Calculated properties

According to rev-vdW-DF2, a two-dimensional crystal of BiIn3Sb2Te9 (Cm) (2 layers) (remark: doubtful) has an ionization energy of 5.15 eV.